Simulation summary

formula & symmetry & case & method & defect formation enthalpy ΔH$_{f}$ [eV] \\
\hline
Al$_{3}$AgSc$_{3}$Ge$_{2}$ & P31m & neutral scandium-on-aluminum antisite, 27-atom cell, from the pure elements & GGA-PBEsol & 0.32 \\